DFT results

Q: What does DFT (PBEsol) give for CoPdO2 delafossite?
A: The mean atomic volume is 10.1 A^3/atom.

Q: What does DFT (PBEsol) give for trigonal AlGaNP (P3m1, no. 156)?
A: The mean atomic volume is 15.2 A^3/atom.

Q: What does AM05 give for a neutral In antisite on the Sc site in rhombohedral ordered Sc0.5In0.5N (R-3m, no. 166) (28-atom cell, chemical potentials of the pure elements) (remark: doubtful: it includes the strain energy of another functional's geometry)?
A: The formation energy is 4.43 eV.

Q: What does HSE06@PBE give for otavite (CdCO3) (R-3c)?
A: The calculated energy band gap is 4.67 eV.

Task: estimate the PET-MAD-S 1.6 (machine-learned potential) result for CuPt-ordered GaAlAs2 (R3m).
Answer: mean atomic volume 22.9 A^3/atom

Task: estimate the PBE+D3(BJ) result for monoclinic ordered Cd0.5Zn0.5Cl2 (C2/m, no. 12).
Answer: conduction-band effective mass 0.37 m_e

Q: What does PET-OMat-S (machine-learned potential) give for Si on the Ga site (site 1 of 2) in hexagonal AlGa2N3 (P63mc, no. 186) (substituted fraction x = 1/12)?
A: The energy of substitution is -0.83 eV.

Q: What does DFT-LDA give for hexagonal ScH2Cl (P6/mmm, no. 191)?
A: The enthalpy of formation is -1.23 eV per atom.

Q: What does AM05 give for rhombohedral Au6AsPS6 (R3, no. 146)?
A: The mean atomic volume is 21.1 A^3/atom.

Task: estimate the DFT (r2SCAN) result for monoclinic ordered Ge0.5Si0.5O2 (P21, no. 4).
Answer: mean atomic volume 14.4 A^3/atom

Task: estimate the PET-OMat-S (machine-learned potential) result for the (11-20) surface of trigonal FeLiSSe (P3m1, no. 156) (8.8 Å slab).
Answer: specific surface energy 0.07 J/m2

Q: What does rigid-ion Morse (force field) give for rhombohedral TiZr2Sc4O12 (R-3, no. 148)?
A: The mean atomic volume is 11.7 A^3/atom.